Simulation summary

NaTlSr2Cl6 (space group R3) was studied in r2SCAN+rVV10, where its electron band mass equals 1.10 m_0.
Fe3Cr2P6TeO24 (space group R3) was studied in r2SCAN+U, where its electron band mass equals 21.00 m_0.
Within r2SCAN meta-GGA, InSnF4 (space group P-1, no. 2) is found to have an electron band mass of 1.30 m_0.
Tl2NdSmSe4 (space group P2/m, no. 10) was studied in r2SCAN+rVV10, where its electron band mass equals 0.80 m_0.
Within r2SCAN+rVV10, C20H13ClO2S (space group P-1, no. 2) is found to have an electron band mass of 6.00 m_0.
cubic YHO (space group F-43m) was studied in r2SCAN meta-GGA, where its electron band mass equals 0.70 m_0.
Cs3AgCo2Cl8 (space group P-3m1, no. 164) was studied in r2SCAN+U+rVV10, where its electron band mass equals 8.10 m_0.
Within r2SCAN+U, Cu2FeGaO4 (space group P-3m1, no. 164) is found to have an electron band mass of 3.10 m_0.
Cs2TlGaCl6 (space group Fm-3m, no. 225) was studied in r2SCAN+rVV10, where its electron band mass equals 0.39 m_0.
Within r2SCAN meta-GGA, La2CuTiSe5 (space group Cmc21) is found to have an electron band mass of 1.90 m_0.
azurite Cu3(CO3)2(OH)2 was studied in r2SCAN meta-GGA, where its electron band mass equals 9.60 m_0.
CsRb2PaO4 (space group C2/m, no. 12) was studied in r2SCAN meta-GGA, where its electron band mass equals 1.80 m_0.